First-principles data

intermetallic Ta$_{11}$Ru (space group Immm, No. 71) / r2SCAN / electronic DOS at the Fermi energy: 0.98 per eV per atom
intermetallic Ir$_{3}$ZnGa$_{2}$ (space group P4/mmm, No. 123) / r2SCAN / electronic density of states N(E$_{F}$) with SO coupling: 0.18 per eV per atom
intermetallic La$_{5}$AgPb$_{3}$ (space group P6$_{3}$/mcm, No. 193) / r2SCAN / total spin magnetization with SOC: 1.99 μB per formula unit
CaSO$_{3}$ (space group P2$_{1}$/m, No. 11) / r2SCAN / electron mass 24° off the [101] direction: 0.82 m_e / electron effective mass m$_{e}$* along the b direction: 1.1 m_e / electron mass 4° off the [10$\bar{1}$] direction: 1.6 m_e